ScBC (P63/mmc), compare: mixture / LDA / volume in LDA: 8.51 Å³ per atom / formation energy in LDA: -0.780 eV per atom
Ba₂IrO₃ (Immm), compare: elements / LDA / volume in LDA: 16.46 Å³ per atom / formation energy in LDA: -2.235 eV per atom / largest moment on an atom in LDA: 0.00 μB